CdO4U (010) (Cmmm), 3.5 Å thin film; HSE; electron affinity (EA): 3.76 eV
N4NaNbSc2 (Fmm2); r2SCAN+D3(BJ) (remark: doubtful); CBM effective mass: 1.79 m_0
HfIrMnRh (110) (F-43m), 6.6 Å thin film; DFT-LDA; vacuum work function: 4.46 eV
Ni6ZnSn (P-6m2), neutral Zn-on-Ni antisite (site 2 of 2), 24-atom cell, from the pure elements; HSE (remark: doubtful: it includes the strain energy of another functional's geometry); formation enthalpy: -0.04 eV